ordered Ba₀.₅Sr₀.₅Zr₀.₅Ti₀.₅O₃ (space group Pmm2, #25); rigid-ion Morse (force field) (remark: doubtful: the cell and its end members may not have kept one structure); ΔE_mix vs. P4mm Ba₂ZrTiO₆ and P4mm Sr₂ZrTiO₆ 1.152 meV per atom